According to r2SCAN meta-GGA, TlB3O5 in C2/c has a shear modulus of 45 GPa and a Young's modulus of 111 GPa. According to r2SCAN meta-GGA, Sr2BiScO6 in P21/c has a shear modulus of 77 GPa and a Young's modulus of 196 GPa. According to r2SCAN meta-GGA, Cs2AgVS4 in Fddd has a shear modulus of 7 GPa and a Young's modulus of 19 GPa. At the r2SCAN meta-GGA level, BaC2O2N2 in R-3c shows a shear modulus of 12 GPa and a Young's modulus of 35 GPa. At the r2SCAN meta-GGA level, ZrOs2Si2 in Pbca shows a shear modulus of 93 GPa and a Young's modulus of 247 GPa. According to r2SCAN+rVV10, Li2CdSnTe4 in Pmn21 has a shear modulus of 10 GPa and a Young's modulus of 28 GPa. According to DFT (PBEsol), SrSeO4 in Ia-3d has a shear modulus of 20 GPa and a Young's modulus of 53 GPa. According to r2SCAN+rVV10, Ba2PdH4 in Pnma has a shear modulus of 16 GPa and a Young's modulus of 41 GPa. At the r2SCAN meta-GGA level, Sr3GdB3N6 in R-3m shows a shear modulus of 50 GPa and a Young's modulus of 128 GPa. At the r2SCAN meta-GGA level, La2AlO4 in I4/mmm shows a shear modulus of 93 GPa and a Young's modulus of 238 GPa. At the r2SCAN+rVV10 level, WMoO6 in P21/c shows a shear modulus of 40 GPa and a Young's modulus of 94 GPa. According to r2SCAN meta-GGA, Pt2Sc2O7 in C2/c has a shear modulus of 57 GPa and a Young's modulus of 152 GPa.